First-principles data

Q: What does hybrid DFT (HSE06) give for interstitial H near the monoclinic HfO2(001)/amorphous SiO2 interface (0.5 Å deep in the amorphous SiO2 measured from interface #2, number of bonds: 1 to O for charge +1 e, 2 to Hf for charge -1 e) (remark: one site in one model; this method missed its lab check)?
A: The trap energy above the monoclinic HfO2 valence band, +1/-1 transition is 4.17 eV, the (+1/-1) charge transition level below the CBM of monoclinic HfO2 is 1.51 eV, the trap energy E_T − E_V for the +1/-1 transition, with respect to the a-SiO2 valence band is 4.78 eV and the E_C − E_t (+1/-1, a-SiO2) is 2.69 eV.